Simulation summary

formula & symmetry & case & theory & result \\
\hline
A15 SbTa$_3$ & - & - & r2SCAN & density of states within about 0.4 eV of the Fermi energy 0.412 states/eV per atom; G$_{VRH}$ 92.74 GPa; Young's modulus (Voigt–Reuss–Hill average) 241.0 GPa; C$_{11}$ 389.0 GPa; C$_{12}$ 105.7 GPa; C$_{44}$ 69.40 GPa \\
rhombohedral CNNaO & R3m, #160 & (11$\bar{2}$0)-oriented surface, 6.9 Å film & HSE06@PBE & computed smallest direct gap 5.978 eV \\
CdSe (cadmium selenide) & - & (110)-oriented slab, about 13 Å thick & LDA & valence band maximum below the vacuum level 5.90 eV \\
trigonal HgMgTe$_3$Zn & P3m1, #156 & (11$\bar{2}$0)-oriented surface, 9.0 Å film & PBEsol & valence band maximum below the vacuum level 5.33 eV \\